Computed values

a WSeS/MoS$_2$ van der Waals heterostructure was studied in r²SCAN+rVV10 with HSE06 band edges (remark: this method failed a lab check: barrier for holes), where its valence band offset of MoS$_2$ with respect to WSeS equals -0.328 eV.
Within r²SCAN, CoSi in contact with Ge(001) is found to have an interface energy per unit area of 1.73 J m-2.
Within r²SCAN+rVV10 with HSE06 band edges, SrTiO$_3$(100) on BaO(100), lattice match 2 is found to have a valence band offset of SrTiO$_3$ with respect to BaO of -0.604 eV and a conduction band offset of SrTiO$_3$ with respect to BaO of -0.496 eV.
Within r²SCAN+rVV10 with HSE06 band edges, an In(101) contact to ML ZrSe$_2$ (remark: this method failed a lab check: a barrier's change between two contacts, against spectra) is found to have an E$_c$ − E$_F$ at the interface of 0.204 eV and an E$_F$ − E$_v$ at the interface of 0.838 eV.
Within r²SCAN+rVV10 with HSE06 band edges, Ag$_2$GeS$_3$(110) on SnO$_2$(110), lattice match 2 is found to have a valence band offset of Ag$_2$GeS$_3$ with respect to SnO$_2$ of 2.62 eV and a conduction band offset of Ag$_2$GeS$_3$ with respect to SnO$_2$ of 1.39 eV.
HgCdO$_2$(100) on PbF$_2$(111) was studied in r²SCAN+rVV10 with HSE06 band edges, where its valence band offset of HgCdO$_2$ with respect to PbF$_2$ equals 1.22 eV and its conduction band offset of HgCdO$_2$ with respect to PbF$_2$ equals -2.36 eV.
Within r²SCAN+rVV10 with HSE06 band edges, the Mo(110)/GaAs(110) interface (remark: this method failed a lab check: a barrier's change between two metals on one substrate) is found to have an E$_c$ − E$_F$ at the interface of 0.478 eV and an E$_F$ − E$_v$ at the interface of 0.828 eV. As measured, Mo on GaAs has a Schottky barrier for electrons of 0.8 eV (sputtered contact) and a Schottky barrier for holes of 0.575 eV (p++ heavily doped).
Within r²SCAN+rVV10 with HSE06 band edges, the Nb$_2$B$_3$(010)/Sc$_2$Se$_3$(001) interface (remark: this method failed a lab check: a barrier's change between two metals on one substrate) is found to have an E$_c$ − E$_F$ at the interface of 0.205 eV and an E$_F$ − E$_v$ at the interface of 1.04 eV.
Ta$_3$VC$_4$ in No. 221 was studied in GGA-PBEsol, where its theoretical density equals 12.68 g/cm3, its decomposition energy (negative if stable) equals 51 meV per atom and its DOS(E$_F$) equals 0.42 per eV per atom.
SmSI(0001) on top of SrS$_2$(100) was studied in r²SCAN+rVV10, where its interfacial work of separation equals 0.247 J m-2, its shortest interatomic distance across the interface equals 3.57 angstrom and its interface dipole barrier equals -0.392 eV.
Within r²SCAN+rVV10, Pd$_4$S(001) on top of RbCaF$_3$(100) is found to have a shortest interatomic distance across the interface of 2.21 angstrom and an interface dipole barrier of 1.53 eV.
Within r²SCAN+rVV10, Cu$_3$Al(100) on top of V$_6$C$_5$(0001) is found to have an interfacial work of separation of 3.81 J m-2, a shortest interatomic distance across the interface of 1.96 angstrom and a contact potential difference of -0.576 eV.
Within r²SCAN+rVV10, Zr$_2$InN(10$\bar{1}$0) on top of CuInS$_2$(101) is found to have a shortest interatomic distance across the interface of 2.54 angstrom and an interface dipole barrier of -1.42 eV.
the TiN(001)/Ba(110) interface was studied in r²SCAN+rVV10, where its interfacial work of separation equals 0.940 J m-2, its work of adhesion W$_{ad}$ (at most 2γ_metal) equals 0.798 J m-2, its equilibrium contact angle equals 0 deg and its film–substrate separation equals 2.74 angstrom.
RbCl(100) on top of CdTe(100) was studied in r²SCAN+rVV10, where its interfacial work of separation equals 0.323 J m-2, its shortest interatomic distance across the interface equals 2.74 angstrom and its interface dipole barrier equals -1.06 eV.
Within r²SCAN+rVV10 with HSE06 band edges, TlErS$_2$(0001) on tetragonal BaTiO$_3$(100) (remark: 4f levels left out) is found to have a valence band offset of TlErS$_2$ with respect to BaTiO$_3$ of 0.577 eV and a conduction band offset of TlErS$_2$ with respect to BaTiO$_3$ of -0.895 eV.
Within r²SCAN with HSE06 band edges, Bi in contact with AlGaAs$_2$(110) (remark: this method failed a lab check: a barrier's change between two contacts on one III–V crystal; this method failed a lab check: a barrier's change between two nitrides or other such compounds on Si or Ge) is found to have an E$_c$ − E$_F$ at the interface of 0.989 eV and an E$_F$ − E$_v$ at the interface of 0.750 eV.
Within r²SCAN+rVV10 with HSE06 band edges, CuGaS$_2$(110) on La$_2$Hf$_2$O$_7$(110) is found to have a valence band offset of CuGaS$_2$ with respect to La$_2$Hf$_2$O$_7$ of 2.18 eV and a conduction band offset of CuGaS$_2$ with respect to La$_2$Hf$_2$O$_7$ of -1.54 eV.
Within r²SCAN+rVV10 with HSE06 band edges, InF$_3$(0001) on K$_3$Sb(0001) is found to have a valence band offset of InF$_3$ with respect to K$_3$Sb of -5.96 eV and a conduction band offset of InF$_3$ with respect to K$_3$Sb of -0.392 eV.
Within r²SCAN+rVV10, Ag(110) on top of Li$_2$Se(110), lattice match 4 (remark: this method failed a lab check: work of separation) is found to have an interfacial work of separation of 0.949 J m-2.
Within r²SCAN+rVV10, AlSb(100) on top of SrSe(100) is found to have an interfacial work of separation of 0.719 J m-2, a shortest interatomic distance across the interface of 2.52 angstrom and an interface dipole barrier of 2.09 eV.
Pn-3m Cu2O(110) on Fddd Sc2S3(001) was studied in r²SCAN+rVV10, where its interfacial work of separation equals 1.51 J m-2, its shortest interatomic distance across the interface equals 2.05 angstrom and its interface dipole barrier equals -0.0994 eV.
Ta4GaC3 in P63/mmc (wavelength: 633, thickness: 10) was studied in r²SCAN, from the optical spectrum, where its conduction-electron plasma energy equals 4.01 eV.
Cmcm Zr3AlN(010) on Cmcm TlI(010) was studied in r²SCAN+rVV10 with HSE06 band edges (remark: this method failed a lab check: a barrier's change between two metals on one substrate), where its E$_c$ − E$_F$ at the interface equals 0.654 eV and its E$_F$ − E$_v$ at the interface equals 1.60 eV.
Within HSE06 with r²SCAN's spin-orbit shift, WSe2 on MoTeS is found to have a theoretical E$_g$(MoTeS) of 1.49 eV and a theoretical E$_g$(WSe$_2$) of 1.72 eV.
Within r²SCAN, Sc in contact with BP(001) is found to have an interface energy per unit area of -1.59 J m-2.
Within r²SCAN+rVV10, Fm-3m Ag(110) on F-43m NbFeSb(110) (remark: this method failed a lab check: work of separation) is found to have an interfacial work of separation of 2.41 J m-2.
Within r²SCAN+rVV10 with HSE06 band edges, Pnnm FeAs2(010) on R-3 ZnPdF6(01-12) is found to have a valence band offset of FeAs$_2$ with respect to ZnPdF$_6$ of 2.51 eV and a conduction band offset of FeAs$_2$ with respect to ZnPdF$_6$ of -0.0663 eV.
Fm-3m CeO2(110) on P42/mnm MgF2(100) was studied in r²SCAN+rVV10, where its interfacial work of separation equals 0.417 J m-2, its shortest interatomic distance across the interface equals 2.57 angstrom and its interface dipole barrier equals -0.445 eV.
Co$_2$AlSi$_2$(11$\bar{2}$0) on top of FePd(101), lattice match 3 was studied in r²SCAN+rVV10, where its interfacial work of separation equals 3.60 J m-2, its shortest interatomic distance across the interface equals 2.33 angstrom and its contact potential difference equals 0.286 eV.
ZnO(10$\bar{1}$0) on top of YCrO$_3$(110) was studied in r²SCAN+rVV10, where its interfacial work of separation equals 1.85 J m-2, its shortest interatomic distance across the interface equals 1.93 angstrom and its interface dipole barrier equals 0.353 eV.
Within HSE06 + SOC, InAs/In0.8125Ga0.1875As0.8125P0.1875 on InAs(001) is found to have a conduction band offset of In$_{0.8125}$Ga$_{0.1875}$As$_{0.8125}$P$_{0.1875}$ with respect to InAs of 0.0971 eV, a valence band offset of InAs with respect to In$_{0.8125}$Ga$_{0.1875}$As$_{0.8125}$P$_{0.1875}$ of -0.0140 eV, a theoretical E$_g$(InAs) of 0.300 eV and a theoretical E$_g$(In$_{0.8125}$Ga$_{0.1875}$As$_{0.8125}$P$_{0.1875}$) of 0.383 eV.